MoTe2, neutral Te-site vacancy (site 2 of 2) in a sheet, Te-rich limit, 36-atom supercell
functional: DFT-LDA
remark: doubtful: it includes the strain energy of another functional's geometry
formation energy: 2.21 eV

SnSi4Ge5 in I-4m2, no. 119, neutral Ge-site vacancy (site 1 of 3), supercell size: 30 atoms, reference: pure elements
functional: PET-MAD-S 1.6 (machine-learned potential)
formation energy: 1.48 eV

Ti2NbN3 in Immm, neutral Nb vacancy, 30-atom cell, from the pure elements
functional: DFT (PBE)
formation energy: 1.41 eV

Mg2CdZnO4 in Pmm2, no. 25, neutral Zn-site vacancy, supercell size: 32 atoms, reference: pure elements
functional: SevenNet-l3i5+D3(BJ) (machine-learned potential)
formation energy: 3.64 eV

2H-GaCuO2 in P63/mmc, no. 194, neutral O-site vacancy, supercell size: 32 atoms, reference: pure elements
functional: PBE+D4
remark: doubtful: it includes the strain energy of another functional's geometry
formation energy: 4.58 eV

HfGeO4 in I41/a, neutral O vacancy, 24-atom cell, from the pure elements
functional: DFT (PBEsol)
remark: doubtful: it includes the strain energy of another functional's geometry
formation energy: 4.22 eV

2H-AgAlO2, neutral Ag-site vacancy, supercell size: 32 atoms, reference: pure elements
functional: PET-OMat-S (machine-learned potential)
formation energy: 0.80 eV

Ge7Si3 in R3m, no. 160, neutral Si-site vacancy (site 3 of 3), Ge-rich limit, 30-atom supercell
functional: DFT (PBE)
remark: doubtful: it includes the strain energy of another functional's geometry
formation energy: 2.23 eV